First-principles data

Compound, Symmetry, Case, Method, Remark, Result
"Sn at the Ge site of monolayer GeS in its puckered, phosphorene-type phase (free-standing)", -, -, dielectric-dependent range-separated hybrid r2SCAN, the defect holds the carrier little better than the perfect sheet does; such values missed their lab check, transition level above valence band (0/-1) 3.28 eV; transition level below conduction band (0/-1) 0.18 eV; transition level relative to the vacuum level (0/-1) -2.87 eV; transition level above valence band (-1/-2) 3.45 eV; transition level below conduction band (-1/-2) 0.01 eV; transition level relative to the vacuum level (-1/-2) -2.69 eV
the reaction SiH3Cl* → SiH3* + Cl* on Si-terminated CoSi2(111), -, -, rev-vdW-DF2, not checked against measurements, reaction energy (each species adsorbed separately) -0.78 eV
"single Ir atom on Se-deficient freestanding monolayer 1H-MoSe2, one Se atom removed from the top surface", -, -, rev-vdW-DF2 on r2SCAN+rVV10 geometries, "not checked against measurements; from below, a trap on the path costs more to leave", barrier to pass through the sheet from where it lands (from above) 3.16 eV; barrier to pass through the sheet from where it lands (from below) 0.45 eV
SiO2 on the polar faces of 4H-SiC (model 4), -, mean line of the regular Si atoms inside the amorphous SiO2 in a stack, PBEsol on HSE06 geometries, one small model of the interface; the frozen core made Si's shifts 12% too large in test molecules, standard deviation over atoms of the initial-state Si 2p shift 0.20 eV
alpha-quartz SiO2, -, "pair made of a vacancy on the oxygen sublattice and tin at the silicon position, total magnetic moment 0 μB for q = 0 and 1 μB for q = -1", DD-r2SCAN, -, transition level above valence band (0/-1) 8.24 eV; transition level below conduction band (0/-1) 2.34 eV
polar orthorhombic (Pca21) Hf0.5Zr0.5O2 with Gd on 6.25% of the cation sites and compensating vacancies on 1.56% of the O sites, -, "clamped to the polar phase's (001) plane at -2% biaxial strain, in its own lowest orientation, one quasi-random Hf15Zr15Gd2O63 cell", DFT-PBEsol, not checked against measurements, energy relative to the polar Pca21 film -23.1 meV per formula unit
the gas-phase dissociative electron attachment e⁻ + ZrCpBr2 → ZrBr2⁻ + Cp, -, -, B2GP-PLYP-D3(BJ)//ωB97X-D3(BJ), not checked against measurements; a ground state's spin is unsure, thermochemical threshold energy at 0 K 3.42 eV
gaseous WF2(OH), -, name: difluoro(hydroxo)tungsten, B2GP-PLYP-D3(BJ)//ωB97X-D3(BJ), a ground state's spin is unsure, electronic energy of the doublet relative to the quartet 0.05 eV
"hydroxylated monoclinic HfO2(-111), with 2.3 terminal OH and 2.3 bridging OH per nm²", -, "band of the Si-O stretch of O bonded to two Hf and Si (mixed with the skeletal bend at Si bonded to three C and O; one mode per cell) at the reacting site after the step O-H* + SiMe3(NMe2) → O-SiMe3* + HNMe2, 1.3 nm² cell", r2SCAN+rVV10, not checked against measurements; the product may have lower forms, "infrared intensity (per cell, field normal to the surface) 220 km/mol"
beta-Si3N4, -, "arsenic at the nitrogen position, charge -3, spin 1/2, on the N site with 3 Si at a mean 1.74 Å, about C1 symmetry, nucleus: N with 3 Si at 1.70 to 1.82 Å, 4.11 Å from the atom with the most spin", r2SCAN on HSE06 geometries, this charge is never the stable one, quadrupole coupling eQVzz/h of ¹⁴N -2.22 MHz; net spin on the atom (in its Voronoi cell) 0.052 electrons
ceria (CeO2), -, hydrogen in an interstitial position, DFT-HSE06, -, "distance from the H atom to its nearest neighbour, O (charge +1) 0.97 Å; distance from the H atom to its nearest neighbour, O (charge 0) 0.97 Å"
zinc-blende GeSi, -, magnesium in an interstitial position, DFT-HSE06, a lower state may be missing; a less sure level; may be too deep; this method missed its lab check, transition level above valence band (+2/+1) 0.77 eV; transition level below conduction band (+2/+1) 0.32 eV
Ni3Al4, Ia-3d, -, rev-vdW-DF2, not checked against measurements, harmonic free energy of formation at 200 °C -0.616 eV/atom; harmonic free energy of formation at 300 °C -0.612 eV/atom; harmonic free energy of formation at 400 °C -0.608 eV/atom
"Si-substituted InP (F-43m, 1.56% Si occupancy on the P site, 3.1×10²⁰ cm⁻³)", -, "periodic dopant array, charge state q = 0, cell fixed to the undoped r2SCAN+rVV10 lattice, no SOC", TASK on r2SCAN geometries, not checked against measurements, number of free holes per dopant 1
Si-substituted ZrO2 in the antipolar orthorhombic Pbca structure (3.12% of cation sites) with uncompensated vacancies on 3.12% of the O sublattice, -, "cell and ions relaxed to zero stress, single Zr31SiO62 SQS cell", DFT-PBEsol, not checked against measurements, calculated band gap (counting any defect levels) 1.1 eV
dissociation of adsorbed Ni(CH2CHCH2) into adsorbed Ni(CH2CHCH) and H on Al/Ni-terminated NiAl(110) with 12.8 preadsorbed Al atoms per nm², -, slab area 0.94 × 10⁻¹⁴ cm² per cell, RPBE//rev-vdW-DF2, this method puts whole depositions too far uphill, reaction energy (each species adsorbed separately) 1.15 eV
clean (110) surface of RuAl, -, "C atom (in C5H16NSi2; bonded to 3 H and Si; one of 5 alike) of reacted SiMe3(NHSiMe3) (split into C5H16NSi2 (on Ru) and CH3 (on Ru)), adsorbed at a surface density of 1.00 × 10¹⁴ per cm²", RPBE ΔSCF on r2SCAN+rVV10 geometries, not checked against measurements; other products may be lower, "core-level C 1s binding-energy shift (relative to C bonded to 3 H and Si in gaseous SiMe3(NHSiMe3), after adding the adsorbate-free surface's work function) -0.74 eV"
"(Ga, V) co-doped monoclinic Hf0.5Zr0.5O2 (P21/c) with 9.38% Ga and 9.38% V on the cation sites", -, "cell and ions relaxed to zero stress, single Hf13Zr13Ga3V3O64 SQS cell", DFT (LDA), not checked against measurements, mean optical permittivity 5.46
a-InGaZnO4 cooled at a rate of 270 × 10¹² K/s, -, "O atom (bonded to 2 In and 2 Zn; 2.67 Å from the defect) at an O vacancy holding one H (charge +1; as H on metal; the missing O was bonded to 2 In and 1 Zn; nearest metals Zn at 1.9 Å, In at 2.1 Å, In at 2.3 Å, Ga at 3.2 Å and Ga at 3.3 Å)", HSE06 on r2SCAN geometries, such values missed their lab check; a learned potential made the glass, quadrupole coupling C_Q of ¹⁷O 3.31 MHz
single Ag adatom on monolayer h-BN, -, unreacted adsorbed state, HSE06+D3(BJ)//r2SCAN+rVV10, the same calculation in r2SCAN+rVV10 missed its lab check, binding energy against the free atom (positive if bound) 0.23 eV
+2 charged peroxide defect (self-trapped holes) in amorphous indium gallium zinc oxide (In:Ga:Zn = 4:2:3), -, "mean value for sites at the upper valence band edge, Fermi level at E_c, measured from the defect-free film", HISS, "a learned potential made the glass; not checked against measurements, and a related check on crystals missed", formation energy (charge +2) 3.79 eV
Cl substituting for Ni at the coincidence interface of NiAl(110) with bcc Ta(110), -, "one solute per 0.70 nm² of interface, lattice-matched at 2:3 surface cells with a 0° twist, mismatch strain of 0.1% and 0.1% taken up by Ta", DFT-PBEsol, "not checked against measurements; an idealized interface, with no sites tried inside the Ta; the solute relaxes over 1 Å off that site", segregation energy from a substitutional site in bulk NiAl (negative if bound) (most stable site) -1.68 eV
reaction IrOI2(g) + e⁻ → IrOI⁺(g) + I⁻(g) + e⁻, -, -, PBE0-D3(BJ)//ωB97X-D3(BJ), not checked against measurements; a ground state's spin is unsure, thermochemical threshold energy at 0 K 8.64 eV
reaction AlH2(Me-amd)* → AlH(Me-amd)* + H* on Ru(0001), -, "Me-amd: N,N'-dimethylacetamidinate", r2SCAN+rVV10//rev-vdW-DF2, this method puts whole depositions too far uphill, reaction energy (each species adsorbed separately) -0.10 eV